First-principles data

Within r2SCAN+rVV10, one F atom on free-standing graphene with a trivacancy (at the transition state for passing through) (remark: within the noise) is found to have a 3rd highest guest harmonic frequency in the rigid-membrane approximation of 62 cm-1.